Calculated properties

* CuScS₂ (R3̄m): GLLB-SC me* 0.73 m0